{"formula": "MgAu4Zn3", "sg": "P4/mmm", "xc": "DFT (r2SCAN)", "heat of formation [eV/atom]": -0.33}
{"formula": "Sc2HfPt3", "sg": "Cmcm", "xc": "DFT (r2SCAN)", "heat of formation [eV/atom]": -1.26}
{"formula": "Ni9O10", "sg": "P-1", "xc": "r2SCAN+U", "heat of formation [eV/atom]": -1.14}
{"formula": "(NO2)SbF6", "sg": "Cmmm", "xc": "r2SCAN+rVV10", "heat of formation [eV/atom]": -1.80}
{"formula": "Cs3In2GaSb12", "sg": "C2", "xc": "DFT (r2SCAN)", "heat of formation [eV/atom]": -0.31}
{"formula": "YMoB4", "sg": "Pbam", "xc": "r2SCAN+rVV10", "heat of formation [eV/atom]": -0.69}
{"formula": "Li4MgZr15N20", "sg": "Pm", "xc": "DFT (r2SCAN)", "heat of formation [eV/atom]": -1.77}
{"formula": "La3YSb4Te4", "sg": "Pmm2", "xc": "r2SCAN+rVV10", "heat of formation [eV/atom]": -1.44}